DFT results

KCaYF6 (P-6) by DFT-PBEsol (remark: without LO-TO splitting) → maximum zone-center phonon frequency (no LO-TO splitting) 418 cm^-1
NaLi2Zr3Rh3Sn3 (Imm2) by DFT (r2SCAN) (remark: doubtful) → reciprocal of the direction-averaged inverse hole effective mass 0.651 mₑ